Zr2CuAs (space group P2_1/m) was studied in DFT (r2SCAN), where its lowest antisite pair formation energy equals 0.88 eV.
KZr2N3 (space group P-3m1) (elements: metals) was studied in DFT (r2SCAN), where its lowest antisite pair formation energy equals 5.51 eV.
Rb2Sc2Te3S (space group R3m) (elements: metals) was studied in r2SCAN+rVV10, where its lowest antisite pair formation energy equals 2.75 eV.
spinel MgCr2O4 was studied in r2SCAN+U, where its lowest antisite pair formation energy equals 2.03 eV.
Within DFT (r2SCAN), NbCoSi2 (space group Pbam) (elements: metals) is found to have a lowest antisite pair formation energy of 2.13 eV.
Within DFT (r2SCAN), kotulskite (PdTe) (space group P6_3/mmc) (remark: another defect is cheaper) is found to have a lowest antisite pair formation energy of 2.77 eV.
Sn2Te5 (space group C2/m) was studied in r2SCAN+rVV10, where its lowest antisite pair formation energy equals 0.75 eV.
Within DFT (r2SCAN), half-Heusler TaFeSb (elements: metals) is found to have a lowest antisite pair formation energy of 3.10 eV.
VSb (space group Cmcm) (elements: metals) was studied in DFT (r2SCAN) (remark: another defect is cheaper), where its lowest antisite pair formation energy equals 5.04 eV.
SmRuGe (space group I4/mmm) was studied in DFT (r2SCAN), where its lowest antisite pair formation energy equals 2.99 eV.
Within DFT (r2SCAN), Sr2MgRuSi2 (space group P4/nmm) (elements: metals) is found to have a lowest antisite pair formation energy of 2.27 eV.
Within DFT (r2SCAN), Mn2Co2Al7 (space group C2/m) is found to have a lowest antisite pair formation energy of 0.05 eV.
Mn2RuSn (space group I-4m2) was studied in DFT (r2SCAN), where its lowest antisite pair formation energy equals 1.14 eV.
MnFe5Al4 (space group Pmmm) was studied in DFT (r2SCAN), where its lowest antisite pair formation energy equals -0.38 eV.
Fe2Al2N (space group P-4m2) (elements: metals) was studied in DFT (r2SCAN), where its lowest antisite pair formation energy equals 1.20 eV.
Within DFT (r2SCAN), BaMg5Ge3 (space group Pnma) (elements: metals) is found to have a lowest antisite pair formation energy of 2.17 eV.
langbeinite-type Rb2Ni2(SO4)3 was studied in r2SCAN+U, where its lowest antisite pair formation energy equals 1.89 eV.
Within DFT (r2SCAN), Ta3Co20B6 (space group Fm-3m) (elements: metals) is found to have a lowest antisite pair formation energy of 0.81 eV.
Within DFT (r2SCAN), Ag2SiTe3 (space group Cc) (elements: metals) (remark: another defect is cheaper) is found to have a lowest antisite pair formation energy of 1.47 eV.
MAB phase Mn2AlB2 (space group Cmmm) (elements: metals) was studied in DFT (r2SCAN), where its lowest antisite pair formation energy equals 1.81 eV.
Within DFT (r2SCAN), CdIr2Se4 (space group Fd-3m) (elements: metals) is found to have a lowest antisite pair formation energy of 2.62 eV.
MoBe2 (space group I4/mmm) was studied in DFT (r2SCAN), where its lowest antisite pair formation energy equals -1.63 eV.
Within DFT (r2SCAN), Co3Ni2Al3 (space group P4/mmm) (elements: metals) is found to have a lowest antisite pair formation energy of -0.09 eV.
Within DFT (r2SCAN), LaPt (space group I4_1/amd) (elements: metals) (remark: another defect is cheaper) is found to have a lowest antisite pair formation energy of 5.46 eV.